compound & system & theory & remark & Δ$_r$H(298 K) [eV] \\
\hline
the reaction 1/2 [ScCl3]2(g) + 12 Al(CH3)2Cl(g) → Al3Sc(s) + 6 Al(CH3)Cl2(g) + 3 AlCl(g) + 18 CH3(g) & - & CCSD(T) with measured sublimation enthalpies and rev-vdW-DF2's formation energy of the solid & - & 36.26 \\
reaction 2 Ni(CH2CHCH2)Cp(g) + 6 Al(CH3)2Cl(g) → Ni2Al3(s) + 3 Al(CH3)Cl2(g) + 7 C2H2(g) + 11 CH3(g) & - & CCSD(T) with measured sublimation enthalpies and rev-vdW-DF2's formation energy of the solid & - & 28.10 \\
reaction Rh(hfac)(CO)2(g) + 1/2 CH3OH(g) → Rh(s) + 1/2 Hhfac(g) + CF3CHO(g) + 1/4 C2H4(g) + 5/2 CO(g) & Hhfac: hexafluoroacetylacetone (enol), hfac: hexafluoroacetylacetonate & CCSD(T) with measured sublimation enthalpies & - & 1.37 \\
reaction NiCp(NO)(g) + 11 O3(g) → Ni(s) + 5 CO2(g) + 3/2 H2(g) + NO(g) + 11 O2(g) + H2O(g) & - & CCSD(T) with measured sublimation enthalpies & - & -40.48 \\
the reaction 5/2 AlH3(N(CH3)3)(g) + 1/4 [CuCl]4(g) → CuAl2(s) + 1/2 AlHCl2(g) + 5/2 N(CH3)3(g) + 7/2 H2(g) & - & CCSD(T) with measured sublimation enthalpies and rev-vdW-DF2's formation energy of the solid & - & -0.87 \\
the reaction Ni(EtCp)2(g) + 2/3 Si3H8(g) → NiSi2(s) + EtCpH(g) + cyclo[C(CHCH3)CHCHCHCH](g) + 8/3 H2(g) & EtCpH: 1-ethylcyclopentadiene & ωB97M(2) with measured sublimation enthalpies and rev-vdW-DF2's formation energy of the solid & the same calculation in ωB97M-V missed its lab check & -0.30 \\
reaction WH2Cp2(g) + 2 NH3(g) → W(s) + 4 C2H4(g) + 2 HCN(g) & - & CCSD(T) with measured sublimation enthalpies & - & 2.98 \\
reaction 1/2 [RuCl2(CO)3]2(g) + 5/3 Al(C2H5)3(g) → RuAl(s) + 2/3 AlCl3(g) + 5 C2H4(g) + 3 CO(g) + 5/2 H2(g) & - & ωB97M-V with measured sublimation enthalpies and rev-vdW-DF2's formation energy of the solid & this method missed its lab check & 2.63 \\
reaction Co(EtCp)2(g) + 5 CH3OH(g) → Co(s) + 7 C2H4(g) + 5 HCHO(g) & - & ωB97M-V with measured sublimation enthalpies & this method missed its lab check & 6.49 \\
reaction 5 MoO2Br2(g) + 18 SiH3N(CH3)2(g) → Mo5Si3(s) + 18 CH3NCH2(g) + 5 SiBr2(g) + 10 SiO(g) + 36 H2(g) & - & CCSD(T) with measured sublimation enthalpies and rev-vdW-DF2's formation energy of the solid & - & 30.69 \\
reaction 9 Cu(P(CH3)3)Cp(g) + 15/2 [AlH(CH3)2]2(g) → Cu9Al4(s) + 3 Al(CH3)2Cp(g) + 8 Al(CH3)3(g) + 6 CpH(g) + 9 P(CH3)3(g) + 9/2 H2(g) & - & ωB97M-V with measured sublimation enthalpies and rev-vdW-DF2's formation energy of the solid & this method missed its lab check & -1.26 \\
reaction Ti(CH3)2Cp2(g) + 4 SiH3Cl(g) → TiSi2(s) + 2 SiCl2(g) + 5 C2H4(g) + 2 CH4(g) & - & CCSD(T) with measured sublimation enthalpies and rev-vdW-DF2's formation energy of the solid & - & 1.34 \\
the reaction RuCp2(g) + 45/4 O2(g) → Ru(s) + 10 CO2(g) + 5/2 H2(g) + 5/2 H2O(g) & - & CCSD(T) with measured sublimation enthalpies & - & -49.04 \\
the reaction Pt(CH3)2(cod)(g) + 10 N2H4(g) → Pt(s) + 10 HCN(g) + 9 H2(g) + 10 NH3(g) & cod: 1,5-cyclooctadiene & CCSD(T) with measured sublimation enthalpies & - & -2.61 \\
reaction Ni(PF3)4(g) + SiH3CH3(g) → NiSi(s) + 4 PF3(g) + H2(g) + CH4(g) & - & CCSD(T) with measured sublimation enthalpies and rev-vdW-DF2's formation energy of the solid & - & 0.37 \\
the reaction Sc(acac)3(g) + 1/3 Si3H8(g) → ScSi(s) + 9/4 CH3C(O)CHCCH2(g) + 15/4 CO(g) + 61/12 H2(g) & acac: acetylacetonate & ωB97M(2) with measured sublimation enthalpies and rev-vdW-DF2's formation energy of the solid & the same calculation in ωB97M-V missed its lab check & 12.73 \\